DFT results

HSE06 gives Cd2ZnHg5S6Se2 in P1 a calculated E_gap of 0.91 eV. PET-OMat-S (machine-learned potential) gives Hf3IrAl3Si2 in P-62m (remark: without LO-TO splitting) an ω_max(Γ) of 369 cm-1. r²SCAN+rVV10 gives Hf2ZrNi2Pd2As4 in Fmm2 a hole effective mass m_h* harmonically averaged over directions of 0.308 m₀ and a Hf2ZrNi4As4–Hf2ZrPd4As4 mixing energy (I-42m endmembers as reference) of 8.947 meV per atom. r²SCAN predicts that YPd2Ge2 in I4/mmm has a DOS near E_F (about ±0.2 eV) of 0.477 states/eV per atom. HSE06 gives the (10-10) surface plane of Nb4V2Mo3 in P-3m1 (7.8 Å thin film) (remark: doubtful: it includes the strain energy of another functional's geometry) a surface energy γ of 2.90 J m-2. GGA-PBEsol gives Y2CrMoCSi2 in Cm a lowest optical-branch frequency at the BZ center (negative for an imaginary mode) of 152.2 cm-1. GGA-PBEsol predicts that Mg2InRu3Co6C3 in C2/m has a DOS near E_F (about ±0.4 eV) of 0.958 states/eV per atom, a spin polarisation in the vicinity of the Fermi level of -33.95 %, a maximum phonon frequency at Γ (simulation cell) of 765.5 cm-1, a maximum site-projected spin moment of 0.715 μ_B and a MgRuCo2C–InRuCo2C mixing energy (P4/mmm endmembers as reference) of -4.767 meV per atom. HSE06 predicts that a Hf dopant on a Ta site in TaRhAl2 in P4/mmm (1 in every 8 substituted) has a ΔE_sub of -0.24 eV.